Relaxed structures from a DFT study of interstitial Pd at the 30° Shockley partial in Ge (Fd-3m)

They can include metastable forms and reference structures, such as a clean host or a free molecule. Learned potentials proposed many of the starting structures, and made any amorphous part.

The defect in the perfect supercell (Ge576Pd, charge +2), relaxed in r2SCAN:
577
Lattice="20.8635 -19.6703 0 20.8635 19.6703 0 0 0 16.0607" pbc="T T T"
Ge 20.863 -17.205 0.002
Ge 23.18 -16.39 0.002
Ge 16.226 -13.928 0.002
Ge 23.179 -13.93 0.001
Ge 18.543 -13.112 0.002
Ge 25.496 -13.113 0.002
Ge 11.59 -10.652 0.001
Ge 18.544 -10.651 0.001
Ge 25.491 -10.654 0.003
Ge 13.907 -9.836 0.002
Ge 20.86 -9.835 0.001
Ge 27.806 -9.835 0.007
Ge 13.908 -7.375 0.001
Ge 20.862 -7.375 0
Ge 27.805 -7.375 0.004
Ge 9.273 -6.559 0.002
Ge 16.225 -6.559 0
Ge 23.178 -6.557 0.001
Ge 30.119 -6.554 0.009
Ge 9.271 -4.098 0.001
Ge 16.226 -4.097 0.001
Ge 23.18 -4.097 0
Ge 30.128 -4.094 0.005
Ge 37.088 -4.074 0.021
Ge 4.639 -3.276 0.003
Ge 11.589 -3.283 0.002
Ge 18.544 -3.282 0
Ge 25.496 -3.278 0.001
Ge 32.441 -3.266 0.012
Ge 4.636 -0.817 0.002
Ge 11.588 -0.822 0.002
Ge 18.546 -0.82 0
Ge 25.498 -0.819 0
Ge 32.447 -0.808 0.006
Ge 39.411 -0.811 0.002
Ge 0.001 0.004 0.003
Ge 6.953 -0.002 0.003
Ge 13.906 -0.008 0.002
Ge 20.863 -0.002 0.001
Ge 27.815 0.001 0.002
Ge 34.765 0.009 0.009
Ge 6.951 2.458 0.001
Ge 13.907 2.453 0.003
Ge 20.865 2.459 0.002
Ge 27.816 2.46 0.001
Ge 34.769 2.469 0.004
Ge 9.268 3.273 0.002
Ge 16.229 3.256 0.008
Ge 23.182 3.278 0.001
Ge 30.133 3.279 0.002
Ge 37.088 3.281 0.003
Ge 9.267 5.733 0.001
Ge 16.238 5.717 0.013
Ge 23.184 5.738 0.002
Ge 30.135 5.739 0.001
Ge 11.584 6.548 0.004
Ge 18.55 6.548 0.009
Ge 25.501 6.557 0.002
Ge 32.451 6.557 0.002
Ge 11.573 9.01 0.017
Ge 25.503 9.017 0.003
Ge 13.897 9.795 0.016
Ge 20.878 9.833 0.012
Ge 27.819 9.835 0.002
Ge 20.887 12.294 0.014
Ge 27.82 12.295 0.001
Ge 16.253 13.137 0.018
Ge 23.199 13.117 0.009
Ge 23.187 15.578 0.004
Ge 18.547 16.396 0.005
Ge 18.563 9.014 0.061
Ge 19.702 -16.39 2.01
Ge 19.703 -13.929 2.009
Ge 26.655 -13.933 2.008
Ge 15.065 -13.113 2.009
Ge 22.02 -13.113 2.009
Ge 15.067 -10.652 2.008
Ge 22.018 -10.653 2.009
Ge 28.965 -10.656 2.013
Ge 10.43 -9.836 2.01
Ge 17.383 -9.835 2.008
Ge 24.334 -9.835 2.011
Ge 31.28 -9.837 2.019
Ge 10.432 -7.376 2.009
Ge 17.385 -7.374 2.007
Ge 24.333 -7.375 2.009
Ge 31.299 -7.376 2.002
Ge 12.749 -6.559 2.009
Ge 19.701 -6.558 2.007
Ge 26.649 -6.556 2.01
Ge 33.625 -6.57 1.971
Ge 5.797 -4.097 2.01
Ge 12.749 -4.099 2.009
Ge 19.704 -4.097 2.007
Ge 26.653 -4.097 2.009
Ge 33.612 -4.103 2.004
Ge 8.114 -3.279 2.01
Ge 15.066 -3.283 2.009
Ge 22.02 -3.279 2.008
Ge 28.969 -3.276 2.011
Ge 35.922 -3.266 2.022
Ge 1.159 -0.815 2.01
Ge 8.112 -0.82 2.009
Ge 15.068 -0.822 2.01
Ge 22.022 -0.818 2.008
Ge 28.972 -0.817 2.01
Ge 35.927 -0.806 2.015
Ge 3.476 0.001 2.01
Ge 10.43 -0.004 2.01
Ge 17.387 -0.012 2.01
Ge 24.339 0 2.009
Ge 31.288 0.006 2.012
Ge 38.247 0.002 2.01
Ge 17.391 2.448 2.014
Ge 3.475 2.461 2.009
Ge 10.429 2.457 2.009
Ge 24.34 2.46 2.008
Ge 31.291 2.465 2.01
Ge 38.248 2.464 2.009
Ge 5.792 3.278 2.01
Ge 12.747 3.272 2.01
Ge 19.706 3.271 2.012
Ge 26.657 3.279 2.009
Ge 33.608 3.282 2.012
Ge 12.747 5.734 2.01
Ge 19.711 5.732 2.014
Ge 26.659 5.738 2.009
Ge 33.611 5.742 2.01
Ge 15.066 6.548 2.01
Ge 8.109 6.554 2.009
Ge 22.026 6.555 2.011
Ge 28.976 6.557 2.009
Ge 15.062 9.01 2.026
Ge 22.036 9.015 2.016
Ge 28.977 9.017 2.009
Ge 17.374 9.842 2.039
Ge 24.35 9.836 2.014
Ge 17.39 12.305 2.027
Ge 24.353 12.296 2.014
Ge 19.709 13.117 2.011
Ge 26.667 13.115 2.012
Ge 19.707 15.578 2.012
Ge 22.024 16.395 2.011
Ge 20.862 -19.668 4.017
Ge 20.862 -17.208 4.016
Ge 23.179 -16.391 4.017
Ge 16.225 -13.929 4.016
Ge 23.179 -13.931 4.016
Ge 18.542 -13.112 4.016
Ge 25.496 -13.114 4.016
Ge 11.591 -10.651 4.016
Ge 18.542 -10.652 4.016
Ge 25.492 -10.654 4.017
Ge 13.907 -9.836 4.016
Ge 20.858 -9.835 4.016
Ge 27.808 -9.836 4.019
Ge 13.909 -7.375 4.016
Ge 20.859 -7.375 4.015
Ge 27.815 -7.376 4.012
Ge 9.276 -6.557 4.018
Ge 16.226 -6.559 4.016
Ge 23.174 -6.556 4.015
Ge 30.135 -6.558 4.01
Ge 9.273 -4.098 4.017
Ge 16.227 -4.098 4.016
Ge 23.178 -4.097 4.015
Ge 30.132 -4.098 4.015
Ge 37.088 -4.091 4.023
Ge 4.637 -3.277 4.017
Ge 11.59 -3.281 4.017
Ge 18.544 -3.284 4.017
Ge 25.494 -3.277 4.016
Ge 32.45 -3.282 4.012
Ge 4.636 -0.818 4.016
Ge 11.59 -0.821 4.016
Ge 18.548 -0.824 4.017
Ge 25.497 -0.819 4.015
Ge 32.452 -0.818 4.014
Ge 39.408 -0.815 4.017
Ge 6.953 0 4.017
Ge 13.907 -0.004 4.017
Ge 20.863 -0.003 4.018
Ge 27.813 0.002 4.017
Ge 34.766 0.007 4.02
Ge 6.952 2.459 4.016
Ge 13.909 2.457 4.016
Ge 20.866 2.458 4.019
Ge 27.816 2.461 4.016
Ge 34.769 2.467 4.018
Ge 9.27 3.276 4.017
Ge 16.227 3.27 4.016
Ge 23.182 3.278 4.018
Ge 30.132 3.282 4.017
Ge 37.087 3.28 4.017
Ge 9.269 5.736 4.016
Ge 16.23 5.731 4.013
Ge 23.185 5.737 4.018
Ge 30.135 5.741 4.016
Ge 11.587 6.554 4.017
Ge 18.546 6.554 4.018
Ge 25.502 6.557 4.018
Ge 32.452 6.559 4.017
Ge 11.585 9.015 4.021
Ge 18.548 9.017 4.033
Ge 25.505 9.016 4.021
Ge 13.902 9.833 4.024
Ge 20.866 9.835 4.018
Ge 27.821 9.835 4.019
Ge 13.907 12.295 3.994
Ge 20.871 12.296 4.015
Ge 27.824 12.295 4.018
Ge 16.223 13.118 4.024
Ge 23.188 13.116 4.017
Ge 23.183 15.575 4.017
Ge 18.543 16.395 4.019
Ge 19.701 -16.39 6.024
Ge 19.702 -13.929 6.023
Ge 26.655 -13.933 6.023
Ge 15.065 -13.113 6.024
Ge 22.019 -13.112 6.023
Ge 15.067 -10.652 6.024
Ge 22.017 -10.653 6.022
Ge 28.969 -10.655 6.023
Ge 10.433 -9.835 6.025
Ge 17.383 -9.835 6.024
Ge 24.332 -9.835 6.023
Ge 31.286 -9.837 6.026
Ge 10.435 -7.375 6.024
Ge 17.385 -7.374 6.024
Ge 24.334 -7.375 6.019
Ge 31.29 -7.376 6.019
Ge 12.751 -6.558 6.024
Ge 19.701 -6.559 6.024
Ge 26.65 -6.556 6.017
Ge 33.608 -6.557 5.999
Ge 5.796 -4.096 6.024
Ge 12.75 -4.098 6.024
Ge 19.704 -4.099 6.023
Ge 26.654 -4.097 6.021
Ge 33.61 -4.094 6.021
Ge 8.113 -3.279 6.024
Ge 15.066 -3.281 6.024
Ge 22.02 -3.28 6.024
Ge 28.971 -3.277 6.021
Ge 35.926 -3.273 6.028
Ge 1.158 -0.816 6.024
Ge 8.113 -0.819 6.024
Ge 15.068 -0.82 6.024
Ge 22.023 -0.821 6.023
Ge 28.973 -0.817 6.022
Ge 35.928 -0.812 6.025
Ge 3.476 0.001 6.024
Ge 10.43 -0.002 6.024
Ge 17.386 -0.006 6.023
Ge 24.339 0 6.024
Ge 31.289 0.003 6.02
Ge 38.246 0.003 6.024
Ge 3.475 2.461 6.023
Ge 10.43 2.458 6.023
Ge 17.389 2.454 6.021
Ge 24.342 2.458 6.023
Ge 31.292 2.463 6.022
Ge 38.248 2.464 6.024
Ge 5.792 3.278 6.024
Ge 12.747 3.275 6.023
Ge 19.704 3.278 6.025
Ge 26.658 3.279 6.025
Ge 33.608 3.284 6.024
Ge 12.749 5.736 6.022
Ge 19.706 5.741 6.026
Ge 26.661 5.738 6.024
Ge 33.611 5.744 6.024
Ge 8.109 6.555 6.023
Ge 15.068 6.55 6.018
Ge 22.024 6.557 6.024
Ge 28.977 6.558 6.025
Ge 15.069 9.012 6.019
Ge 22.022 9.018 6.027
Ge 28.981 9.017 6.024
Ge 17.385 9.835 6.038
Ge 24.341 9.836 6.027
Ge 17.39 12.297 6.02
Ge 24.348 12.296 6.022
Ge 19.708 13.115 6.02
Ge 26.664 13.115 6.024
Ge 19.705 15.576 6.024
Ge 22.022 16.394 6.025
Ge 20.862 -19.667 8.031
Ge 20.862 -17.207 8.03
Ge 23.179 -16.39 8.031
Ge 16.226 -13.928 8.031
Ge 23.178 -13.931 8.03
Ge 18.543 -13.112 8.031
Ge 25.494 -13.114 8.03
Ge 11.591 -10.652 8.033
Ge 18.543 -10.651 8.031
Ge 25.49 -10.654 8.028
Ge 13.908 -9.836 8.032
Ge 20.86 -9.835 8.032
Ge 27.805 -9.836 8.028
Ge 13.909 -7.375 8.032
Ge 20.862 -7.375 8.03
Ge 27.803 -7.376 8.024
Ge 9.275 -6.557 8.031
Ge 16.226 -6.559 8.032
Ge 23.178 -6.556 8.03
Ge 30.116 -6.555 8.019
Ge 9.273 -4.097 8.031
Ge 16.227 -4.097 8.031
Ge 23.18 -4.097 8.03
Ge 30.128 -4.094 8.028
Ge 37.089 -4.09 8.034
Ge 4.636 -3.277 8.032
Ge 11.59 -3.281 8.031
Ge 18.544 -3.283 8.03
Ge 25.497 -3.278 8.031
Ge 32.444 -3.269 8.022
Ge 4.636 -0.817 8.031
Ge 11.59 -0.82 8.031
Ge 18.548 -0.823 8.028
Ge 25.498 -0.819 8.03
Ge 32.449 -0.808 8.027
Ge 39.408 -0.813 8.031
Ge 6.953 0 8.031
Ge 13.907 -0.003 8.031
Ge 20.864 -0.003 8.03
Ge 27.815 0.001 8.031
Ge 34.766 0.009 8.029
Ge 6.952 2.459 8.03
Ge 13.908 2.459 8.03
Ge 20.867 2.457 8.028
Ge 27.817 2.46 8.031
Ge 34.769 2.47 8.031
Ge 9.269 3.276 8.031
Ge 16.227 3.269 8.027
Ge 23.183 3.277 8.03
Ge 30.133 3.279 8.031
Ge 37.088 3.281 8.031
Ge 9.268 5.736 8.03
Ge 16.232 5.729 8.021
Ge 23.186 5.736 8.028
Ge 30.135 5.739 8.031
Ge 11.586 6.553 8.029
Ge 18.545 6.56 8.033
Ge 25.502 6.557 8.031
Ge 32.452 6.558 8.033
Ge 11.584 9.015 8.031
Ge 25.506 9.017 8.029
Ge 13.905 9.823 8.019
Ge 20.861 9.836 8.035
Ge 27.822 9.836 8.031
Ge 13.922 12.285 7.99
Ge 20.874 12.297 8.023
Ge 27.823 12.295 8.029
Ge 16.234 13.119 8.021
Ge 23.189 13.116 8.028
Ge 23.183 15.576 8.031
Ge 18.544 16.396 8.031
Ge 18.537 9.025 8.054
Ge 33.573 -6.542 9.944
Ge 19.703 -16.388 10.039
Ge 19.703 -13.928 10.038
Ge 26.653 -13.934 10.037
Ge 15.066 -13.113 10.04
Ge 22.02 -13.112 10.039
Ge 15.067 -10.652 10.04
Ge 22.019 -10.652 10.038
Ge 28.961 -10.657 10.033
Ge 10.431 -9.836 10.04
Ge 17.384 -9.835 10.039
Ge 24.336 -9.834 10.039
Ge 31.276 -9.84 10.034
Ge 10.432 -7.375 10.039
Ge 17.386 -7.374 10.038
Ge 24.336 -7.375 10.037
Ge 31.267 -7.379 10.025
Ge 12.749 -6.559 10.039
Ge 19.703 -6.558 10.038
Ge 26.652 -6.556 10.036
Ge 5.796 -4.096 10.038
Ge 12.749 -4.098 10.038
Ge 19.704 -4.097 10.038
Ge 26.655 -4.097 10.037
Ge 33.606 -4.078 10.029
Ge 8.113 -3.279 10.039
Ge 15.066 -3.283 10.039
Ge 22.021 -3.279 10.039
Ge 28.971 -3.277 10.038
Ge 35.925 -3.263 10.036
Ge 1.159 -0.814 10.038
Ge 8.112 -0.819 10.038
Ge 15.068 -0.821 10.037
Ge 22.023 -0.818 10.038
Ge 28.973 -0.817 10.038
Ge 35.927 -0.802 10.035
Ge 3.477 0.002 10.039
Ge 10.429 -0.004 10.039
Ge 17.387 -0.011 10.036
Ge 24.34 0 10.039
Ge 31.29 0.003 10.038
Ge 38.248 0.006 10.038
Ge 17.392 2.449 10.03
Ge 3.475 2.461 10.038
Ge 10.428 2.457 10.038
Ge 24.341 2.46 10.038
Ge 31.292 2.463 10.039
Ge 38.249 2.467 10.038
Ge 5.792 3.277 10.039
Ge 12.745 3.274 10.039
Ge 19.707 3.271 10.036
Ge 26.658 3.279 10.04
Ge 33.609 3.28 10.04
Ge 12.745 5.737 10.037
Ge 19.713 5.731 10.03
Ge 26.659 5.738 10.039
Ge 33.612 5.742 10.04
Ge 15.065 6.544 10.021
Ge 8.105 6.553 10.037
Ge 22.028 6.554 10.035
Ge 28.976 6.557 10.04
Ge 15.056 9.006 10.026
Ge 22.035 9.014 10.031
Ge 28.977 9.017 10.039
Ge 24.349 9.836 10.036
Ge 17.394 12.314 10.027
Ge 24.352 12.296 10.032
Ge 19.712 13.119 10.023
Ge 26.667 13.115 10.037
Ge 19.705 15.581 10.039
Ge 22.023 16.396 10.039
Ge 17.371 9.846 10.067
Ge 20.868 -19.66 12.047
Ge 20.865 -17.201 12.046
Ge 23.182 -16.387 12.047
Ge 16.226 -13.928 12.047
Ge 23.18 -13.928 12.046
Ge 18.543 -13.113 12.047
Ge 25.497 -13.112 12.047
Ge 11.59 -10.652 12.047
Ge 18.544 -10.651 12.046
Ge 25.495 -10.653 12.046
Ge 13.907 -9.836 12.047
Ge 20.86 -9.835 12.047
Ge 27.812 -9.836 12.046
Ge 13.909 -7.374 12.046
Ge 20.862 -7.374 12.045
Ge 27.81 -7.375 12.043
Ge 9.273 -6.558 12.047
Ge 16.226 -6.559 12.046
Ge 23.178 -6.557 12.046
Ge 30.126 -6.556 12.044
Ge 9.271 -4.098 12.046
Ge 16.227 -4.097 12.046
Ge 23.18 -4.097 12.046
Ge 30.129 -4.095 12.045
Ge 4.638 -3.277 12.046
Ge 11.589 -3.282 12.046
Ge 18.544 -3.282 12.046
Ge 25.497 -3.278 12.046
Ge 32.446 -3.276 12.045
Ge 4.635 -0.818 12.046
Ge 11.589 -0.821 12.046
Ge 18.547 -0.82 12.045
Ge 25.498 -0.819 12.046
Ge 32.45 -0.814 12.044
Ge 39.414 -0.8 12.046
Ge 6.952 -0.003 12.047
Ge 13.907 -0.007 12.046
Ge 20.863 -0.001 12.047
Ge 27.815 0.001 12.047
Ge 34.768 0.003 12.048
Ge 6.949 2.457 12.046
Ge 13.907 2.456 12.044
Ge 20.865 2.46 12.046
Ge 27.816 2.46 12.046
Ge 34.77 2.465 12.048
Ge 9.266 3.269 12.046
Ge 16.23 3.257 12.038
Ge 23.182 3.279 12.047
Ge 30.133 3.279 12.047
Ge 37.088 3.28 12.047
Ge 9.261 5.73 12.044
Ge 16.247 5.718 12.012
Ge 23.183 5.738 12.045
Ge 30.135 5.739 12.046
Ge 11.577 6.546 12.045
Ge 18.56 6.546 12.039
Ge 25.5 6.557 12.047
Ge 32.452 6.557 12.048
Ge 25.502 9.017 12.047
Ge 13.843 9.766 12.006
Ge 20.879 9.825 12.039
Ge 27.819 9.835 12.048
Ge 20.889 12.286 12.014
Ge 27.82 12.295 12.046
Ge 13.814 12.387 11.971
Ge 23.199 13.116 12.04
Ge 16.249 13.206 11.997
Ge 23.184 15.577 12.045
Ge 18.552 16.409 12.048
Ge 37.082 -4.025 12.065
Ge 11.533 9.012 12.063
Ge 18.566 9.007 12.051
Pd 15.504 11.156 13.294
Ge 33.578 -6.534 14.036
Ge 15.073 6.438 14.037
Ge 19.798 13.132 14.038
Ge 19.703 -16.389 14.055
Ge 19.703 -13.928 14.054
Ge 26.655 -13.932 14.054
Ge 15.065 -13.114 14.055
Ge 22.02 -13.112 14.055
Ge 15.067 -10.652 14.054
Ge 22.02 -10.652 14.054
Ge 28.962 -10.655 14.059
Ge 10.431 -9.836 14.055
Ge 17.384 -9.836 14.054
Ge 24.336 -9.835 14.055
Ge 31.274 -9.829 14.079
Ge 10.432 -7.375 14.054
Ge 17.385 -7.374 14.054
Ge 24.337 -7.375 14.053
Ge 31.27 -7.367 14.061
Ge 12.749 -6.559 14.054
Ge 19.702 -6.558 14.054
Ge 26.654 -6.557 14.053
Ge 5.794 -4.098 14.054
Ge 12.749 -4.097 14.054
Ge 19.704 -4.097 14.053
Ge 26.655 -4.097 14.053
Ge 33.595 -4.075 14.065
Ge 8.111 -3.283 14.055
Ge 15.066 -3.282 14.054
Ge 22.021 -3.279 14.054
Ge 28.972 -3.278 14.056
Ge 35.914 -3.263 14.081
Ge 1.163 -0.807 14.054
Ge 8.108 -0.824 14.054
Ge 15.067 -0.82 14.054
Ge 22.023 -0.819 14.053
Ge 28.974 -0.818 14.054
Ge 35.926 -0.802 14.062
Ge 3.48 0.005 14.055
Ge 10.426 -0.012 14.055
Ge 17.386 -0.006 14.053
Ge 24.339 0 14.054
Ge 31.291 0.001 14.055
Ge 38.248 0.004 14.056
Ge 10.421 2.447 14.054
Ge 3.477 2.464 14.054
Ge 17.389 2.456 14.053
Ge 24.341 2.46 14.054
Ge 31.292 2.462 14.054
Ge 38.248 2.466 14.055
Ge 5.794 3.279 14.055
Ge 12.738 3.255 14.055
Ge 19.705 3.276 14.056
Ge 26.657 3.279 14.055
Ge 33.609 3.28 14.056
Ge 12.729 5.714 14.051
Ge 19.708 5.739 14.056
Ge 26.659 5.738 14.054
Ge 33.611 5.741 14.055
Ge 8.109 6.554 14.055
Ge 22.026 6.556 14.055
Ge 28.976 6.557 14.055
Ge 15.041 8.867 14.107
Ge 22.027 9.017 14.056
Ge 28.977 9.017 14.054
Ge 17.452 9.764 14.092
Ge 24.344 9.835 14.057
Ge 24.345 12.295 14.054
Ge 17.493 12.384 14.099
Ge 26.661 13.113 14.055
Ge 19.716 15.595 14.054
Ge 22.033 16.404 14.056
Ge 13.934 12.276 16.009
